* Hg1 Pb1 S4 Si1 (I-4, #82): DFT-HSE06 cell volume per atom 23.9 Å3/atom
* TiGeO4 (I-4m2): DFT-r2SCAN static ε_r 16.4
* Re1 W2 (P-3m1, #164): DFT-r2SCAN net magnetic moment μ 0.00 μB/atom
* Co1 P1 W1 (P4/nmm, #129): DFT-r2SCAN net magnetic moment μ 0.00 μB/atom
* LiGaSi2O6 (C2): DFT-r2SCAN net magnetic moment μ 0.00 μB/atom
* KAg3Se2 (P-3m1): DFT-r2SCAN computed Kane parameter E_p for the transition across the lowest direct bandgap 3.48 eV
* Cu1 Si1 Y1 (I41md, #109): DFT-r2SCAN ω_max(Γ) without LO-TO splitting 358 cm^-1, wavenumber of the softest optical phonon 122 cm^-1, root mean square phonon frequency ω_rms 206 cm^-1
* Ca1 Hg1 In2 (Cmcm, #63): DFT-r2SCAN net magnetic moment μ 0.00 μB/atom
* NaMo6S8 (R-3): DFT-r2SCAN ρ 5.10 g cm⁻³, energy relative to the most stable decomposition products 5 meV/atom, cohesive energy 4.79 eV atom⁻¹, N(E_F) 0.56 per eV per atom
* B2 O6 Pb1 Zn1 (R-3, #148): a calculation of effective masses (r²SCAN on HSE06's structure, without spin-orbit coupling) average hole effective mass 1.63 mₑ, electron DOS mass 0.67 mₑ, smallest principal value of the conduction-band effective mass tensor 0.49 mₑ, electron effective mass in the heaviest direction 1.38 mₑ, energy separation to the next conduction band at the CBM 4.90 eV, valence-band DOS effective mass 5.20 mₑ
* Cs1 H3 O6 P2 (P-1, #2): DFT-HSE06 computed bandgap energy 7.28 eV
* As3 Li4 Ta1 (Ibca, #73): DFT-HSE06 computed bandgap energy 1.47 eV